DFT results

Compound; Space group; Theory; Bulk elastic modulus [GPa]
RhNi2Zn3; P4/mmm; MACE-MPA-0 (machine-learned potential); 145
rhombohedral Ni₄PdCo₂; R-3m, rhombohedral; PBEsol; 225
monoclinic NiCoB₂; C2/m, monoclinic; PET-OMat-S (machine-learned potential); 274
orthorhombic Al₅GaNi₆; Cmmm, orthorhombic; PBEsol; 175